First-principles data

bixbyite indium sesquioxide, Ni dopant on an In site (NiIn), ground-state structure at each charge state q | DFT (r2SCAN) (remark: not checked against measurements) | trace of the relaxation volume tensor for q = +1, EF at the VBM -12.1 Å3 | defect relaxation volume in charge state +1 at EF = E_CBM -6.7 Å3 | gradient of formation energy against tensile biaxial strain, (001) plane, charge +1, p-type limit (EF at VBM) 128 meV/% | dE_f/dε for uniaxial stress ∥ [110] (ε > 0 in tension, q = +1, EF = E_VBM, min. over orientations) 29 meV/% | upper limit over orientations of the formation energy vs. tensile strain slope, uniaxial stress along [110], charge +1, Fermi energy at the valence band edge 58 meV/%
c-boron nitride, O-vacancy pair (ON–VB), ground-state structure at each charge state q | DD-r2SCAN (remark: not checked against measurements) | trace of the relaxation volume tensor for q = -2, EF at the VBM 2.0 Å3 | defect relaxation volume in charge state -2 at EF = E_CBM 0.8 Å3 | gradient of formation energy against tensile biaxial strain, (001) plane, charge -2, p-type limit (EF at VBM) -81 meV/% | dE_f/dε for uniaxial stress ∥ [110] (ε > 0 in tension, q = -2, EF = E_VBM, min. over orientations) -47 meV/% | upper limit over orientations of the formation energy vs. tensile strain slope, uniaxial stress along [110], charge -2, Fermi energy at the valence band edge -35 meV/%
β-trisilicon tetranitride (P63/m), nitrogen–silicon divacancy (VN–VSi), ground-state structure at each charge state q | DFT (r2SCAN) (remark: not checked against measurements) | trace of the relaxation volume tensor for q = -3, EF at the VBM -1.0 Å3 | defect relaxation volume in charge state -3 at EF = E_CBM -7.9 Å3 | gradient of formation energy against tensile biaxial strain, (001) plane, charge -3, p-type limit (EF at VBM) 132 meV/% | dE_f/dε for uniaxial stress ∥ [100] (ε > 0 in tension, q = -3, EF = E_VBM, min. over orientations) -47 meV/% | upper limit over orientations of the formation energy vs. tensile strain slope, uniaxial stress along [100], charge -3, Fermi energy at the valence band edge 93 meV/%
4H-carborundum, P-H pair (P_{Si}–H_{i}), ground-state structure at each charge state q | DD-r2SCAN (remark: not checked against measurements) | relaxation volume in charge state 0 0.2 Å3 | strain derivative of the formation energy in charge state 0 under tensile biaxial strain in the (001) plane 17 meV/% | rate of change of the formation energy with uniaxial-stress tensile strain along [100], q = 0, lowest value over orientations -2 meV/% | rate of change of the formation energy with uniaxial-stress tensile strain along [100], q = 0, highest value over orientations 11 meV/%